Calculated properties

Within r2SCAN+rVV10, an isolated slab with 6 metal-atom layers built from bulk non-polar Pbcn HfO2 in the (010) orientation (indices for (a, b, c) = (4.9, 5.7, 5.2) Å, 2 H2O(ads) per 25 Å² on each side) (remark: not checked against measurements; it may have no barrier to the lower form; sensitive to the arrangement of H; only metastable) is found to have an avg. bond length of OH bound to 2 cations (lower-E_vac face) of 2.13 Å, an average Bader charge q(OH) at sites with 2 nearest-neighbour cations on the face of lower vacuum level of -0.70 e, a mean bond length of H2O with 1 nearest-neighbour cation at the face of lower vacuum energy of 2.26 Å and a ⟨q_Bader⟩ for H2O coordinated by 1 cation on the lower-E_vac surface of 0.00 e.